{"formula": "a-C:H (36 at.% H, C96H54)", "case": "one H2 molecule, at one cell's lowest site, centred 2.67 Å from the nearest atom of the undisturbed glass, closest contact H to H 2.69 Å", "xc": "PBE0-D3(BJ) on r2SCAN+rVV10 geometries", "remark": "not checked against measurements; the glass is a bond-switching model", "solution energy (from the free gas, negative if bound) [eV]": -0.17}
{"formula": "non-crystalline HfAl2O5", "case": "one H2O molecule, at one cell's lowest site, centred 2.1 Å from the nearest atom of the undisturbed glass, closest contact H to O 1.38 Å", "xc": "rev-vdW-DF2 on r2SCAN+rVV10 geometries", "remark": "not checked against measurements; a learned potential made the glass; bonds of the glass change; for the intact gas, which may also react with the glass", "solution energy (from the free gas, negative if bound) [eV]": -0.16}